crystal  system  theory  remark  quadrupole coupling C_Q of ⁶⁷Zn [MHz]  field-gradient asymmetry η
amorphous InGaZnO4 (cooled at 270 K/ps)  Zn atom (bonded to 4 O; to 5 O without the defect; 2.82 Å from the defect) at interstitial H (charge -1; as a hydroxyl; nearest metals Ga at 2.5 Å, Zn at 2.6 Å, Zn at 2.7 Å, In at 2.7 Å and Zn at 2.8 Å)  r²SCAN  such values missed their lab check; a learned potential made the glass; it may ionize in a larger cell; metals trap two of the electrons, and in HSE06 such forms are almost never as stable as charge +1; includes a lasting rearrangement of the glass  -24.0  0.67